DFT results

Q: What does DFT-LDA give for Zr2TiNb3 in P-6m2 (remark: doubtful: it includes the strain energy of another functional's geometry)?
A: The mixing energy relative to ZrTi2 and ZrNb2 in the P-6m2 structure is 15.56 meV per atom.